First-principles data

RuSbP [P2₁/c, #14] by r²SCAN -> free-carrier plasma energy without interband screening 2.82 eV, lowest bare plasma energy over all polarisations 2.50 eV, lowest plasmon energy 20.08 eV, opaque-surface solar absorptance α_sol 52 %, luminous transmittance T_lum for a 10 nm thin film 33 %, hyperbolic bandwidth 0.00 eV
ZrGeF₆ [Fm-3m, #225] by HSE -> calculated Eg 5.87 eV
C₄H₄N₂OS [P2₁/c, #14] by HSE -> calculated Eg 3.24 eV
Cs₂U₃S₈ [C2/m, #12] by r2SCAN+rVV10 -> enthalpy of formation -1.64 eV atom⁻¹
TaNbVRu [F-43m] by r²SCAN -> DOS at EF with SOC 0.51 per eV per atom, E_coh (SOC) 6.43 eV atom⁻¹
Co₈Zn [I4/mmm, #139] by r²SCAN -> saturation magnetisation μ_0M_s 1.67 T, degree of spin polarisation at the Fermi energy -61 %
Ru4ZnSi3 [P4/mmm] by r²SCAN -> NN Ru–Si separation 2.50 Å, NN Ru–Zn separation 2.56 Å
SrMgPdSn₂ [I-4m2, #119] by r²SCAN -> Mg quadrupolar coupling magnitude 1.51 MHz, frequency of the uppermost Mg NQR line 0.452 MHz, electric field gradient Vzz at Pd 0.24 ×10²¹ V/m², palladium electric field gradient (EFG) asymmetry parameter 0.00, Pd quadrupolar coupling magnitude 3.87 MHz, frequency of the uppermost Pd NQR line 1.16 MHz
K₆GaBi₃ [P2₁/m, #11] by r2SCAN+rVV10 -> average volume of potassium atoms by Bader partitioning 25.5 Å3, average volume of gallium atoms by Bader partitioning 28.2 Å3, average volume of bismuth atoms by Bader partitioning 66.1 Å3
Y2CuSn2 [C2/m] by r²SCAN -> Y 4d PDOS at EF (states/eV/Y atom) 0.67, Cu 3d PDOS at EF (states/eV/Cu atom) 0.091, Sn 5s PDOS at EF (states/eV/Sn atom) 0.022, Sn 5p PDOS at EF (states/eV/Sn atom) 0.24
K2FeF5·H2O [C2/c] by r2SCAN+U -> NN O–H separation 0.99 Å, NN H–F separation 1.57 Å, NN Fe–F separation 1.92 Å, NN K–F separation 2.65 Å
Cs2AgCl7 [I4/mmm] by r2SCAN+rVV10 -> calculated direct-gap volume deformation potential aV 0.60 eV, bulk modulus B 18.7 GPa
Ta₂Pd [Fmmm, #69] by r²SCAN -> real part of the relative permittivity at 633 nm -3.2, Im(ε) at 633 nm 27
Mg₃MnS₄ [P-43m, #215] by r²SCAN -> Mn quadrupolar coupling magnitude 0.088 MHz, frequency of the uppermost Mn NQR line 0.026 MHz, electric field gradient Vzz at S 1.18 ×10²¹ V/m², sulfur electric field gradient (EFG) asymmetry parameter 0.00, S quadrupolar coupling magnitude 1.98 MHz, frequency of the uppermost S NQR line 0.992 MHz
zirconium(I) fluoride [R-3m, #166] by r2SCAN+rVV10 -> mean net atomic charge of Zr from Bader analysis 0.82 e, mean net atomic charge of F from Bader analysis -0.82 e
Sc₂Rh₅SnB₂ [P4/mbm, #127] by r²SCAN -> DOS at EF with SOC 0.20 per eV per atom
Nb₆NiIr [Pm-3, #200] by r²SCAN -> R(450 nm) 65 %, R(550 nm) 66 %, R(633 nm) 66 %, R(650 nm) 66 %
Ba2Mg4SnGe3 [P-4m2] by r²SCAN -> volume 25.7 Å³/atom
CsKIrF₆ [P312, #149] by r²SCAN -> saturation magnetisation μ_0M_s 0.058 T
Sc₂Ir₃Al [P6₃/mmc, #194], 193Ir Mössbauer effect by r²SCAN -> Ir IS vs. Ir metal 0.89 mm/s
C₈H₁₈N₂O₄ [C2/m, #12] by r2SCAN+rVV10 -> electron effective mass m* 2.50 m₀
molybdenum(VI) nitride trichloride [P-1, #2] by r2SCAN+rVV10 -> average volume of molybdenum atoms by Bader partitioning 11.1 Å3, average volume of nitrogen atoms by Bader partitioning 15.0 Å3, average volume of chlorine atoms by Bader partitioning 30.5 Å3
EuAg₃P₂S₈ [C2/c, #15] by r²SCAN -> m(Eu) 6.49 μB
YScNiRu [F-43m, #216] by r²SCAN -> lightness (L*) 72, a* coordinate in CIELAB color space 6, CIELAB b* 2, CIELAB chroma 6
C3H7NO2S [P21/c] by r2SCAN+rVV10 shifted to the HSE06 gap -> refractive index for 589 nm light polarised at an angle of 12° to the a-axis 1.63, refractive index at 589 nm for light polarized along b 1.65, index of refraction at 589 nm for light polarized 29° from the c-axis 1.70
Ca₅CuZn₄ [P4/mmm, #123] by r²SCAN -> Ca 3d PDOS at EF (states/eV/Ca atom) 0.67, Cu 3d PDOS at EF (states/eV/Cu atom) 0.058, Zn 3d PDOS at EF (states/eV/Zn atom) 0.006
CrTa₃Se₈ [P-6m2, #187] by r2SCAN+rVV10 -> enthalpy of formation -0.83 eV atom⁻¹
HfTi₂AgN [P4/mmm, #123] by r²SCAN -> average volume of hafnium atoms by Bader partitioning 14.4 Å3, average volume of titanium atoms by Bader partitioning 11.5 Å3, average volume of silver atoms by Bader partitioning 26.3 Å3, average volume of nitrogen atoms by Bader partitioning 11.9 Å3
HfAg₂Zn₃ [P4/mmm, #123] by r²SCAN -> hyperbolic bandwidth 0.00 eV, avg. Im ε_inter for λ from 800 to 2500 nm 51
AgAsF6 [Fm-3m] by r²SCAN -> mean net atomic charge of Ag from Bader analysis 0.92 e, mean net atomic charge of As from Bader analysis 3.26 e, mean net atomic charge of F from Bader analysis -0.70 e
(N2H6)Cl2 [Pa-3] by r2SCAN+rVV10 -> electric field gradient Vzz at N 8.25 ×10²¹ V/m², nitrogen electric field gradient (EFG) asymmetry parameter 0.00, N quadrupolar coupling magnitude 4.08 MHz, frequency of the uppermost N NQR line 3.06 MHz, electric field gradient Vzz at H 2.24 ×10²¹ V/m², hydrogen electric field gradient (EFG) asymmetry parameter 0.09
SrPb₅Br₁₂ [C2/m, #12] by r2SCAN shifted to the HSE06 gap+SOC -> static index of refraction (electronic only) 2.17, ion-clamped dielectric constant 4.69, index of refraction at 589 nm 2.30, long-wavelength Δn 0.103, refractive-index anisotropy at 589 nm 0.126, Abbe number 11